{"formula": "TiSi2", "sg": "Cmcm", "case": "Si vacancy", "xc": "RPBE + transition-state theory with r²SCAN vibrations", "remark": "the same calculation in r2SCAN missed its lab check on diffusion in compounds", "log10 of the defect's own diffusion coefficient in cm²/s at 300 °C (along a)": -8.7}
{"formula": "Si-site vacancy at the Si-terminated surface of the CsCl-type OsSi(111) slab", "case": "ideal cut, lowest-energy termination", "xc": "PBEsol + transition-state theory with r²SCAN vibrations", "remark": "the same calculation in r2SCAN missed its lab check on pure metals' adatoms; this ideal face wouldn't be stable in equilibrium", "log10 of the defect's own diffusion coefficient in cm²/s at 300 °C": -6.0, "log10 of the surface mass-transport diffusivity δD in cm³/s at 100 °C (stoichiometric crystal)": -41.6, "log10 of the surface mass-transport diffusivity δD in cm³/s at 300 °C (stoichiometric crystal)": -30.3, "log10 of the surface mass-transport diffusivity δD in cm³/s at 400 °C (stoichiometric crystal)": -27.2}
{"formula": "the Hf adatom on Al/Hf-terminated CrB-type HfAl(001)", "case": "ideal cut", "xc": "RPBE + transition-state theory with r²SCAN vibrations", "remark": "the same calculation in r2SCAN missed its lab check on pure metals' adatoms; its lowest form is Hf on Al's site plus Al adatom; a lower path may exist; uses lower magnetic states in which it wasn't relaxed; this ideal face wouldn't be stable in equilibrium", "log10 of the defect's own diffusion coefficient in cm²/s at 300 °C (across [100])": -19.9}
{"formula": "Al5W", "sg": "P6_322", "case": "aluminum vacancy", "xc": "r²SCAN + transition-state theory with r²SCAN vibrations", "remark": "this method missed its lab check on diffusion in compounds", "log10 of the defect's own diffusion coefficient in cm²/s at 300 °C (along c)": -9.7}
{"formula": "palladium silicide", "sg": "P-62m", "case": "Si_Pd-V_Pd pair", "xc": "PBEsol + transition-state theory with r²SCAN vibrations", "remark": "the same calculation in r2SCAN missed its lab check on diffusion in compounds; its lowest form is 2 × Pd vacancy plus Si interstitial; the vibrations may not be converged with the k-points; a lower path may exist; the crystal distorts easily, so it may depend on the cell; may be far off, as the crystal is nearly unstable", "log10 of the defect's own diffusion coefficient in cm²/s at 300 °C (in the basal plane)": -12.3}
{"formula": "the Si adatom on Si/Ta-terminated CuAl2-type Ta2Si(101)", "case": "ideal cut, lowest-energy termination", "xc": "r²SCAN + transition-state theory with r²SCAN vibrations", "remark": "this method missed its lab check on pure metals' adatoms; this ideal face wouldn't be stable in equilibrium; the path runs obliquely to this direction", "log10 of the defect's own diffusion coefficient in cm²/s at 300 °C (across [-1-11])": -21.0}
{"formula": "isolated Cu adatom on an (100)-oriented fcc Cu surface", "case": "ideal cut", "xc": "r²SCAN + transition-state theory with r²SCAN vibrations", "remark": "this method missed its lab check", "log10 of the defect's own diffusion coefficient in cm²/s at 300 °C": -7.6, "log10 of the surface mass-transport diffusivity δD in cm³/s at 100 °C": -27.1, "log10 of the surface mass-transport diffusivity δD in cm³/s at 300 °C": -21.0, "log10 of the surface mass-transport diffusivity δD in cm³/s at 400 °C": -19.4}
{"formula": "Al3Lu", "sg": "Pm-3m", "case": "aluminum vacancy", "xc": "PBEsol + transition-state theory with r²SCAN vibrations", "remark": "the same calculation in r2SCAN missed its lab check on diffusion in compounds", "log10 of the defect's own diffusion coefficient in cm²/s at 300 °C": -9.6}
{"formula": "the Ti adatom on Si/Ti-terminated FeB-type TiSi(010)", "case": "ideal cut", "xc": "r²SCAN + transition-state theory with r²SCAN vibrations", "remark": "this method missed its lab check on pure metals' adatoms; its lowest form is Ti on Si's site plus Si adatom; uses lower magnetic states in which it wasn't relaxed; this ideal face wouldn't be stable in equilibrium", "log10 of the defect's own diffusion coefficient in cm²/s at 300 °C (across [001])": -14.6, "log10 of the surface mass-transport diffusivity δD in cm³/s at 100 °C (across [001], stoichiometric crystal)": -42.9, "log10 of the surface mass-transport diffusivity δD in cm³/s at 300 °C (across [001], stoichiometric crystal)": -30.8, "log10 of the surface mass-transport diffusivity δD in cm³/s at 400 °C (across [001], stoichiometric crystal)": -27.5}
{"formula": "trinickel silicide", "sg": "Pm-3m", "case": "nickel self-interstitial", "xc": "PBEsol + transition-state theory with r²SCAN vibrations", "remark": "the same calculation in r2SCAN missed its lab check on diffusion in compounds", "log10 of the defect's own diffusion coefficient in cm²/s at 300 °C": -4.9}
{"formula": "dizirconium silicide", "sg": "I4/mcm", "case": "Si_Zr-V_Zr pair", "xc": "PBEsol + transition-state theory with r²SCAN vibrations", "remark": "the same calculation in r2SCAN missed its lab check on diffusion in compounds; its lowest form is Si vacancy plus 2 × Si on Zr's site; a lower path may exist", "log10 of the defect's own diffusion coefficient in cm²/s at 300 °C (along c)": -16.5}
{"formula": "the Ta adatom on Si-terminated C40 TaSi2(10-11)", "case": "top atoms shifted to the lowest form found in the cut's own cell", "xc": "PBEsol + transition-state theory with r²SCAN vibrations", "remark": "the same calculation in r2SCAN missed its lab check on pure metals' adatoms; its lowest form is Ta on Si's site plus Si adatom; a lower path may exist", "log10 of the defect's own diffusion coefficient in cm²/s at 300 °C (along [010])": -16.9, "log10 of the surface mass-transport diffusivity δD in cm³/s at 100 °C (along [010], stoichiometric crystal)": -50.9, "log10 of the surface mass-transport diffusivity δD in cm³/s at 300 °C (along [010], stoichiometric crystal)": -37.0, "log10 of the surface mass-transport diffusivity δD in cm³/s at 400 °C (along [010], stoichiometric crystal)": -33.2}
{"formula": "dihafnium silicide", "sg": "I4/mcm", "case": "Hf_Si-V_Si pair", "xc": "PBEsol + transition-state theory with r²SCAN vibrations", "remark": "the same calculation in r2SCAN missed its lab check on diffusion in compounds; a lower path may exist", "log10 of the defect's own diffusion coefficient in cm²/s at 300 °C (in the basal plane)": -49.8}
{"formula": "Al3Ni", "sg": "Pnma", "case": "Ni_Al-V_Al pair", "xc": "r²SCAN + transition-state theory with r²SCAN vibrations", "remark": "this method missed its lab check on diffusion in compounds; its lowest form is Ni vacancy plus 2 × Ni on Al's site; a lower path may exist", "log10 of the defect's own diffusion coefficient in cm²/s at 300 °C (along c)": -12.9}
{"formula": "Hf adatom on the Al termination of DO22 Al3Hf(001)", "case": "top atoms shifted to the lowest form found in the cut's own cell", "xc": "r²SCAN + transition-state theory with r²SCAN vibrations", "remark": "this method missed its lab check on pure metals' adatoms; its lowest form is Hf on Al's site plus Al adatom; uses lower magnetic states in which it wasn't relaxed", "log10 of the defect's own diffusion coefficient in cm²/s at 300 °C": -24.7, "log10 of the surface mass-transport diffusivity δD in cm³/s at 100 °C (stoichiometric crystal)": -53.6, "log10 of the surface mass-transport diffusivity δD in cm³/s at 300 °C (stoichiometric crystal)": -38.5, "log10 of the surface mass-transport diffusivity δD in cm³/s at 400 °C (stoichiometric crystal)": -34.4}
{"formula": "adsorbed Ru atom on Si-terminated RuSi(111) (CsCl type)", "case": "ideal cut, lowest-energy termination", "xc": "r²SCAN + transition-state theory with r²SCAN vibrations", "remark": "this method missed its lab check on pure metals' adatoms; this ideal face wouldn't be stable in equilibrium", "log10 of the defect's own diffusion coefficient in cm²/s at 300 °C": -20.2, "log10 of the surface mass-transport diffusivity δD in cm³/s at 100 °C (stoichiometric crystal)": -54.6, "log10 of the surface mass-transport diffusivity δD in cm³/s at 300 °C (stoichiometric crystal)": -39.1, "log10 of the surface mass-transport diffusivity δD in cm³/s at 400 °C (stoichiometric crystal)": -34.7}
{"formula": "silicon adatom on the mixed rhodium–silicon termination of MnP-type RhSi(101)", "case": "top atoms shifted to the lowest form found in the cut's own cell", "xc": "PBEsol + transition-state theory with r²SCAN vibrations", "remark": "the same calculation in r2SCAN missed its lab check on pure metals' adatoms; a lower path may exist", "log10 of the defect's own diffusion coefficient in cm²/s at 300 °C (across [010])": -9.1, "log10 of the surface mass-transport diffusivity δD in cm³/s at 100 °C (across [010], stoichiometric crystal)": -34.4, "log10 of the surface mass-transport diffusivity δD in cm³/s at 300 °C (across [010], stoichiometric crystal)": -25.6, "log10 of the surface mass-transport diffusivity δD in cm³/s at 400 °C (across [010], stoichiometric crystal)": -23.1}
{"formula": "Al5Mo", "sg": "R-3c", "case": "aluminum vacancy", "xc": "PBEsol + transition-state theory with r²SCAN vibrations", "remark": "the same calculation in r2SCAN missed its lab check on diffusion in compounds", "log10 of the defect's own diffusion coefficient in cm²/s at 300 °C (in the basal plane)": -6.4}
{"formula": "adatom of silicon on the Si-terminated (10-11) facet of NbSi2 (C40)", "case": "top atoms shifted to the lowest form found in the cut's own cell", "xc": "PBEsol + transition-state theory with r²SCAN vibrations", "remark": "the same calculation in r2SCAN missed its lab check on pure metals' adatoms; this form of the face wouldn't be stable in equilibrium", "log10 of the defect's own diffusion coefficient in cm²/s at 300 °C (along [010])": -4.9}
{"formula": "Al3Ir", "sg": "P63/mmc", "case": "Al-Ir divacancy", "xc": "r²SCAN + transition-state theory with r²SCAN vibrations", "remark": "this method missed its lab check on diffusion in compounds; a lower path may exist; the crystal distorts easily, so it may depend on the cell", "log10 of the defect's own diffusion coefficient in cm²/s at 300 °C (in the basal plane)": -30.3}
{"formula": "dinickel silicide", "sg": "Pnma", "case": "Si_Ni-V_Ni pair", "xc": "r²SCAN + transition-state theory with r²SCAN vibrations", "remark": "this method missed its lab check on diffusion in compounds", "log10 of the defect's own diffusion coefficient in cm²/s at 300 °C (along b)": -14.0}
{"formula": "Pd2Al3", "sg": "P-3m1", "case": "aluminum vacancy", "xc": "PBEsol + transition-state theory with r²SCAN vibrations", "remark": "the same calculation in r2SCAN missed its lab check on diffusion in compounds", "log10 of the defect's own diffusion coefficient in cm²/s at 300 °C (in the basal plane)": -9.7}
{"formula": "Al vacancy on Al-terminated L10 TiAl(001)", "case": "ideal cut, lowest-energy termination", "xc": "PBEsol + transition-state theory with r²SCAN vibrations", "remark": "the same calculation in r2SCAN missed its lab check on pure metals' adatoms", "log10 of the defect's own diffusion coefficient in cm²/s at 300 °C": -6.0, "log10 of the surface mass-transport diffusivity δD in cm³/s at 100 °C (stoichiometric crystal)": -25.9, "log10 of the surface mass-transport diffusivity δD in cm³/s at 300 °C (stoichiometric crystal)": -19.7, "log10 of the surface mass-transport diffusivity δD in cm³/s at 400 °C (stoichiometric crystal)": -18.0}
{"formula": "Al6Re", "sg": "Cmcm", "case": "V_AlV_Re", "xc": "r²SCAN + transition-state theory with r²SCAN vibrations", "remark": "this method missed its lab check on diffusion in compounds; a lower path may exist; may depend on the cell's size; uses lower magnetic states in which it wasn't relaxed", "log10 of the defect's own diffusion coefficient in cm²/s at 300 °C (along a)": -32.2}